According to r2SCAN, Ca3YPt4(102) surface (I4/mmm) has an electron work function of 3.29 eV.
At the r2SCAN level, beta1-Ni3Si(221) surface (spin-unpolarized) shows an electron work function of 4.72 eV.
According to PBEsol, ThRu3Si2(20-21) surface (P6/mmm) has an electron work function of 4.35 eV.
At the r2SCAN level, the (201) surface of TmFe3Si2 (Pmmn) shows an electron work function of 3.47 eV.
At the r2SCAN level, Sn5Te6(110) surface (C2/m) shows an electron work function of 4.73 eV.
At the r²SCAN+rVV10 level, LaGaTe2(010) surface (Pmc21) shows an electron work function of 4.47 eV.
According to r2SCAN, Fe4Al3Si(110) surface (P4/mmm) has an electron work function of 4.56 eV.
According to RPBE, the (0001) surface of HfMn6Ge6 (P6/mmm) has an electron work function of 4.75 eV.
At the r2SCAN level, Li2CaAu3(21-30) surface (P63/mmc) shows an electron work function of 3.26 eV.
According to r²SCAN+rVV10, Sc4ZrO(20-1) surface (C2/c) has an electron work function of 3.96 eV.
According to r²SCAN+rVV10, In2CrTe4(0001) surface (P-3m1) has an electron work function of 3.93 eV.
According to r2SCAN, VAl(111) surface (Cmmm) has an electron work function of 4.57 eV.
According to LDA, CuAgAu2(103) surface (P4/mmm) has an electron work function of 5.17 eV.
At the r2SCAN level, K3Au4(010) surface (Immm) shows an electron work function of 1.61 eV.
At the r2SCAN level, L21 Ru2FeSi(331) surface shows an electron work function of 4.55 eV.
At the r²SCAN+rVV10 level, YIrGe(210) surface (Pnma) shows an electron work function of 3.63 eV.
At the r2SCAN level, the (131) surface of Th5Cu6 (Cmmm) shows an electron work function of 3.43 eV.
According to r2SCAN, Cu8Au(101) surface (I4/mmm) has an electron work function of 4.46 eV.
At the r2SCAN level, Sr3Mg2In9(012) surface (Immm) shows an electron work function of 3.46 eV.
According to r2SCAN, the (001) surface of RbPt10Ge4 (P4/mmm) has an electron work function of 2.12 eV.
At the r2SCAN level, Zr4AlN2(130) surface (Cmcm) shows an electron work function of 3.63 eV.
According to r2SCAN, Th4Ru7Sb6(111) surface (Im-3m) has an electron work function of 3.81 eV.
According to r2SCAN, L12 ScAl3(110) surface has an electron work function of 4.00 eV.
According to r2SCAN, TmZr5(30-32) surface (P-62m) has an electron work function of 3.42 eV.